* AuRb4Cl3 [Cmmm, no. 65]: PBEsol enthalpy of formation -1.50 eV per atom